First-principles data

WC gives ordered SnGe0.5Si1.5C (Pmm2) (remark: doubtful: it includes the strain energy of another functional's geometry) a ΔE_mix vs. Pmm2 Ge3Si3C2 and Pmm2 Sn3Si3C2 of 56.77 meV per atom.